{"formula": "α-cristobalite SiO2(101) with 4.9 single silanols per nm²", "case": "band of the bend of OH bonded to Si (mixed with the Si-O stretch of OH bonded to Si; one mode per cell) at the reacting site before the step O-Hf(OMe)3* → O-HfH(OMe)2* + H2C=O (earlier: Hf(OMe)4 monomer binds at O-H and loses OMe as MeOH), 1.6 nm² cell", "xc": "r2SCAN+rVV10", "remark": "such values missed their lab check in r2SCAN+rVV10", "harmonic frequency [cm^-1]": 900}
{"formula": "o-hafnia", "sg": "Pca21", "case": "N(O)-H(i) complex, charge +2, at a 3-fold site of O, C1 symmetry, local vibrational mode: the 2nd highest of 4, a bend or wag of H across its bond to N", "xc": "HSE06 at r2SCAN's lattice", "harmonic vibrational frequency [cm^-1]": 1404}
{"formula": "β-Si3N4(0001) with 6.0 OH and 6.0 NH per nm²", "case": "band of the O-H stretch of hydrogen-bonded OH bonded to Si (the higher in wavenumber of 2 such; 2 modes per cell) at the reacting site after the step O-H* + Hf(NMe2)4 → O-Hf(NMe2)3* + HNMe2, 1.5 nm² cell", "xc": "PBEsol", "remark": "such values missed their lab check in r2SCAN+rVV10; the product may have lower forms", "intensity-weighted band centre (harmonic) [cm^-1]": 3166}
{"formula": "bare Ru(0001)", "case": "band of the symmetric Ru-O stretch of O bonded to C and three Ru (mixed with the motion of the slab's own bonds; skeletal bend at Ru bonded to O and 9 Ru; one mode per cell) at the reacting site before the step OMe* → O* + CH3* (earlier: OMe is adsorbed alone), 1.0 nm² cell", "xc": "PBEsol", "remark": "such values missed their lab check in r2SCAN+rVV10", "harmonic frequency [cm^-1]": 335}
{"formula": "clean Mo(110) surface", "case": "band of the antisymmetric N-H stretch of NH2 bonded to two Mo (2 modes per cell) at the reacting site after the step N2H4 → NH2* + NH2* (N2H4 dissociates at its N-N bond), 1.1 nm² cell", "xc": "PBEsol", "remark": "such values missed their lab check in r2SCAN+rVV10; the product may have lower forms", "intensity-weighted band centre (harmonic) [cm^-1]": 3405}
{"formula": "clean Ir(111) surface", "case": "band of the bend of SiH bonded to three Ir (the higher in wavenumber of 2 such; one mode per cell) at the reacting site after the step SiH3* → SiH2* + H* (earlier: SiH4 dissociates at its bond to H), 1.0 nm² cell", "xc": "PBEsol", "remark": "such values missed their lab check in r2SCAN+rVV10; one H had left the Si atom beforehand, which the equation doesn't show; the product may have lower forms", "harmonic frequency [cm^-1]": 575}
{"formula": "Si0.5Ge0.5(100) with each dimer bearing OH at its Si end and H at its Ge end, on alternating sides from dimer to dimer along the row", "case": "gain peak (mostly the symmetric C-H stretch of CH3 bonded to Si; the higher in wavenumber of 2 such) in the infrared difference spectrum (after less before, reacting groups only, field normal to the surface, 20 cm-1 line width) of the step O-H* + SiMe3(NMe2) → O-SiMe3* + HNMe2, 1.2 nm² cell", "xc": "r2SCAN+rVV10", "remark": "one random arrangement of the alloy; the product may have lower forms", "harmonic frequency [cm^-1]": 3016}
{"formula": "hydroxylated α-Al2O3(0001) (15.3 bridging OH/nm²)", "case": "band of the antisymmetric deformation of CH3 bonded to Si (mixed with the antisymmetric deformation of CH3 bonded to N; 4 modes per cell) at the reacting site before the step O-H* + O-SiMe2(NMe2)* → (O)2SiMe2* + HNMe2 (earlier: SiMe2(NMe2)2 binds at O-H and loses NMe2 as HNMe2), 1.4 nm² cell", "xc": "rev-vdW-DF2", "remark": "such values missed their lab check in r2SCAN+rVV10", "intensity-weighted band centre (harmonic) [cm^-1]": 1428}